With DFT (r2SCAN), we obtain for a neutral Ge vacancy defect (VGe) (10-fold site) in hexagonal Ni$_7$Ge$_4$ (P$\bar{6}$m2, No. 187) (calculated in a cell of 33 atoms) a density of states within about 0.4 eV of the Fermi level of 0.614 states/eV per atom.
Calculations on tetragonal CaRh$_2$GaSi (100) (P4/nmm, No. 129) (4.1-Å-thick slab) with DFT (r2SCAN) yield a density of states within about 0.2 eV of the Fermi level of 0.629 states/eV per atom.
Calculations on trigonal Cr$_2$Al (10$\bar{1}$0) (P$\bar{3}$m1, No. 164) (14.1-Å-thick slab) with MACE-MPA-0 (machine-learned potential) yield a surface energy of 2.8 J/m2.
Calculations on an isolated sheet of monoclinic NbCr$_2$Se$_6$ (C2/m, No. 12) (2L) with hybrid DFT (HSE06) yield a net magnetic moment of 0.6 μB/atom.